DFT results

Crystal & Space group & Theory & Remark & Energy of mixing from BaAl2Te4 and BaGa2Te4 in the P4/nbm structure [meV/atom] \\
\hline
Ba$_2$AlGa$_3$Te$_8$ & P$\bar{4}$2m & r²SCAN+rVV10 & doubtful: it includes the strain energy of another functional's geometry & -0.260 \\